PBEsol predicts that SrCaNBr (space group P6₃mc, #186) (at the lattice parameters of SrCaNI) has a static dielectric constant of 19.6. PET-OMat-S (machine-learned potential) gives BiCuO₄ (space group Cmmm, #65) (ε_biax = +1% in the (001) plane) a lowest optical phonon at the zone centre (negative if imaginary) of 30.45 cm⁻¹.